Na3Pu2TiS6 (C2/m, #12) | r2SCAN | energy above the ground-state hull: 32 meV atom⁻¹ | cohesive energy (E_coh): 4.47 eV per atom | theoretical density: 4.99 g/cc | SOC-corrected formation energy: -1.782 eV per atom
Fr2AmF7 (C2/c, #15) | r2SCAN | average Bader volume of Fr: 37.5 Å3 | average Bader volume of Am: 13.1 Å3 | average Bader volume of F: 14.3 Å3